Simulation summary

Calculations on indium at the aluminum position (In_Al) (next to 9 Al and 3 Ga) in Ag3Ga2Al6 in R-3m (substitution level 1/24) with DFT (PBEsol) (remark: doubtful) yield a density of states within about 0.4 eV of the Fermi energy of 0.331 states/eV per atom. With DFT (PBEsol), we obtain for a neutral rhodium-on-platinum antisite (Rh_Pt) in Fe4RhPt in F-43m (24-site supercell) a density of states within about 0.4 eV of the Fermi energy of 1.175 states/eV per atom, a spin polarisation of the electronic states near the Fermi level of 33.57 %, a total spin magnetic moment of the cell of 37.48 Bohr magnetons and a largest atomic spin magnetic moment of 2.123 Bohr magnetons. With OFR2, we obtain for β-PdCu a density of states within about 0.4 eV of the Fermi energy of 1.136 states/eV per atom. With HSE06 hybrid DFT, we obtain for silver at the indium position (Ag_In) (6-fold site) in Sr2In in P31m (substitution level 1/9) a density of states within about 0.4 eV of the Fermi energy of 0.767 states/eV per atom. With HSE06 hybrid DFT, we obtain for a neutral scandium-on-aluminum antisite (Sc_Al) (6-fold site) in Sc3NiAl5 in P31m (27-site supercell) a density of states within about 0.4 eV of the Fermi energy of 0.321 states/eV per atom. Calculations on MgTi2O4 in R3m with DFT (PBEsol) yield a density of states within about 0.4 eV of the Fermi energy of 0.437 states/eV per atom. Calculations on a neutral niobium-on-silicon antisite (Nb_Si) in NbNi2Si2 in I4/mmm (25-site supercell) with HSE06 hybrid DFT yield a density of states within about 0.4 eV of the Fermi energy of 0.316 states/eV per atom. Calculations on Pb substituting for Sn in Au4In2SnSb in I4/mmm (1 in 4) with DFT (PBEsol) yield a density of states within about 0.4 eV of the Fermi energy of 0.401 states/eV per atom. With AM05, we obtain for neutral oxygen at an interstitial site (O_i) in TaZn7 in Fm-3m (32-site supercell) a density of states within about 0.4 eV of the Fermi energy of 0.372 states/eV per atom. With r²SCAN+D3(BJ), we obtain for V substituting for Ta (next to 1 S and 5 Se) in TaWSSe3 in Cm (1 in 4) a density of states within about 0.4 eV of the Fermi energy of 0.200 states/eV per atom, a spin polarisation of the electronic states near the Fermi level of -4.44 %, a total spin magnetic moment of the cell of 1.944 Bohr magnetons and a largest atomic spin magnetic moment of 1.476 Bohr magnetons. Calculations on the neutral phosphorus vacancy (V_P) (next to 4 Hf and 5 Ti) in ordered Hf0.5Ti1.5P in I4mm (30-site supercell) with vdW-DF3-opt2 yield a density of states within about 0.4 eV of the Fermi energy of 0.713 states/eV per atom. Calculations on Ga substituting for Pt in L12 PtNi3 in Pm-3m (1 in 8) with v2-sregTM yield a density of states within about 0.4 eV of the Fermi energy of 1.200 states/eV per atom, a spin polarisation of the electronic states near the Fermi level of -57.96 %, a total spin magnetic moment of the cell of 18.36 Bohr magnetons and a largest atomic spin magnetic moment of 0.730 Bohr magnetons. Calculations on the neutral zinc vacancy (V_Zn) in CaAg8Zn4 in C2/m (26-site supercell) with HSE06 hybrid DFT yield a density of states within about 0.4 eV of the Fermi energy of 0.281 states/eV per atom. Calculations on SrFeGa4 in Pmma with HSE06 hybrid DFT yield a density of states within about 0.4 eV of the Fermi energy of 0.316 states/eV per atom, a spin polarisation of the electronic states near the Fermi level of -18.99 % and a largest atomic spin magnetic moment of 2.701 Bohr magnetons. With r²SCAN+SOC, we obtain for aluminum at the tin position (Al_Sn) in Ba3LaSn2O9 in P-3m1 (substitution level 1/4) a density of states within about 0.4 eV of the Fermi energy of 0.695 states/eV per atom. With AM05, we obtain for bismuth at the tin position (Bi_Sn) in SnSeTe in Pnma (substitution level 1/8) a density of states within about 0.4 eV of the Fermi energy of 0.297 states/eV per atom. With DFT-LDA, we obtain for VNi2Te3 in P21/m a density of states within about 0.4 eV of the Fermi energy of 0.712 states/eV per atom. With vdW-DF-cx, we obtain for TiMo3Ge7Si in Pm a density of states within about 0.4 eV of the Fermi energy of 0.425 states/eV per atom. Calculations on palladium at the silver position (Pd_Ag) (next to 5 Ag, 4 Sc and 1 Ti) in ScTiAg4 in P4/mmm (substitution level 1/16) with MS0 yield a density of states within about 0.4 eV of the Fermi energy of 0.399 states/eV per atom, a spin polarisation of the electronic states near the Fermi level of 8.62 %, a total spin magnetic moment of the cell of 3.349 Bohr magnetons and a largest atomic spin magnetic moment of 0.776 Bohr magnetons. Calculations on antimony at the silicon position (Sb_Si) in MgLaRhSi2 in I-4m2 (substitution level 1/10) with EV93 yield a density of states within about 0.4 eV of the Fermi energy of 0.442 states/eV per atom. With r2SCAN meta-GGA, we obtain for palladium at the gold position (Pd_Au) in Ba2AuSn3 in Fmmm (substitution level 1/4) a density of states within about 0.4 eV of the Fermi energy of 0.388 states/eV per atom. With HSE06 hybrid DFT, we obtain for the neutral indium vacancy (V_In) (3-fold site) in indium(I) sulfide (In2S) in R-3m (24-site supercell) a density of states within about 0.4 eV of the Fermi energy of 0.275 states/eV per atom. With r2SCAN meta-GGA, we obtain for Cu substituting for Fe in ScFe4P2 in P42/mnm (1 in 16) a density of states within about 0.4 eV of the Fermi energy of 0.534 states/eV per atom, a spin polarisation of the electronic states near the Fermi level of -37.82 %, a total spin magnetic moment of the cell of 37.13 Bohr magnetons and a largest atomic spin magnetic moment of 2.683 Bohr magnetons. Calculations on carbon at the phosphorus position (C_P) (next to 6 Ti) in ordered Hf0.25Ti0.75As0.5P0.5 in P3m1 (substitution level 1/8) with DFT-LDA yield a density of states within about 0.4 eV of the Fermi energy of 0.414 states/eV per atom. With r2SCAN meta-GGA, we obtain for O substituting for N (next to 3 Mo and 3 Zr) in ZrMoN2 in Pnma (1 in 16) a density of states within about 0.4 eV of the Fermi energy of 0.286 states/eV per atom. With DFT (PBEsol), we obtain for the neutral silver vacancy (V_Ag) (next to 2 S) in ordered AgTe0.5S0.5 in Cmc21 (32-site supercell) a density of states within about 0.4 eV of the Fermi energy of 0.168 states/eV per atom. Calculations on RuWO5 in Pmma with N12 yield a density of states within about 0.4 eV of the Fermi energy of 0.270 states/eV per atom. Calculations on a neutral aluminum-on-platinum antisite (Al_Pt) (5-fold site) in LaPt2AlSi in P4/nmm (40-site supercell) with DFT (PBEsol) yield a density of states within about 0.4 eV of the Fermi energy of 0.625 states/eV per atom. Calculations on a neutral barium-on-magnesium antisite (Ba_Mg) in BaMg2InGa in I4mm (25-site supercell) with HSEsol yield a density of states within about 0.4 eV of the Fermi energy of 0.427 states/eV per atom. Calculations on Co6HfTi2Si6 in Fmmm with r2SCAN meta-GGA yield a density of states within about 0.4 eV of the Fermi energy of 0.517 states/eV per atom. Calculations on Pd3Ni3AgAu2In6 in R3 with DFT (PBEsol) yield a density of states within about 0.4 eV of the Fermi energy of 0.480 states/eV per atom and an E_mix (ref. PdNiAuIn2 and PdNiAgIn2, both P3m1) of 0.470 meV atom⁻¹. Calculations on the neutral tantalum vacancy (V_Ta) in Zr3TaSi2 in Fmm2 (36-site supercell) with r2SCAN meta-GGA yield a density of states within about 0.4 eV of the Fermi energy of 0.520 states/eV per atom.